First-principles data

Fe2Pt3Co3 [R3m] / EAM (force field) / elastic stiffness coefficient c44: 54.15 GPa
α-NaAlO2 [R-3m], +2.4% biaxial strain in the (0001) plane, other dimensions held / DFT-PBE / strain energy per atom: 12.95 meV per atom / direction-averaged in-plane stress σip (positive for tension): 8.696 GPa
In2B5AlN8 [P3m1] / PW91 / mean density of states in a window of roughly ±0.4 eV centred on EF: 0.065 states/eV per atom
rutile TiO2 [P42/mnm], -3% biaxial strain in the (001) plane, other dimensions held / HSEsol / calculated energy gap: 3.40 eV; vs measured: unstrained TiO2 (rutile, P42/mnm): band gap = 3.0 eV (bulk)